| compound | symmetry | case | method | computed smallest direct gap [eV] |
|---|---|---|---|---|
| monoclinic YSc₂In₂N₅ | C2/m | - | DFT (LDA) | 1.397 |
| trigonal MgCd₂S₂Te | P3m1 | +4.5% (0001) biaxial strain, out-of-plane dimension fixed | DSH | 1.574 |
| monoclinic K₂H₂SSe | Pm | - | rSCAN | 3.474 |
| tetragonal Mg₂SnSiN₄ | I-42m | P = 20 GPa | PBE0 | 4.638 |